DFT results

- BaNiSn3 [I4mm], -2% biaxial strain in the (001) plane: PBEsol frequency of the lowest Γ-point optical mode (negative values denote imaginary frequencies) 77.54 cm⁻¹
- rhombohedral NbHfC [R3m]: PBEsol frequency of the lowest Γ-point optical mode (negative values denote imaginary frequencies) 159.4 cm⁻¹
- trigonal Ba3OS2 [P-3m1], [1-100] axis strained uniaxially by +1.6%: PBEsol frequency of the lowest Γ-point optical mode (negative values denote imaginary frequencies) 36.94 cm⁻¹
- rhombohedral GaAuNiLa [R3m]: SevenNet-0 (machine-learned potential) frequency of the lowest Γ-point optical mode (negative values denote imaginary frequencies) 80.56 cm⁻¹